## MnBiSbTe4 in R3m, sheet, 2 layers
r²SCAN+rVV10 results
maximum local spin moment: 4.318 μB

## NaBiTi2O6 in C2/m
MACE-MPA-0 (machine-learned potential) results
enthalpy of formation: -2.57 eV/atom